Q: What does r2SCAN+rVV10//rev-vdW-DF2 give for MoH2(EtCp)2 adsorbed on Mo(110) precovered with 9.1 NH per nm² (surface cell area 1.75 nm²) (remark: the same calculation in rev-vdW-DF2 missed its lab check on clean surfaces; the layer rearranges into a higher form than its reference, and a lower one may exist; an adsorbate's ring lies on the surface, and has nearly left its metal; it may split as it lands; the layer has a lower arrangement that the search missed)?
A: The coverage-induced change in adsorption energy from the clean surface (positive if weaker) is 2.40 eV.